First-principles data

Q: What does RPBE-D3//r2SCAN+rVV10 give for ZrCl4 adsorbed on hydroxylated anatase TiO2(001), with 4.7 terminal OH per nm² (coverage 0.78 per nm², intact) (remark: not checked against measurements; the real surface's reconstruction is left out)?
A: The adsorption energy (negative if bound) is -0.59 eV.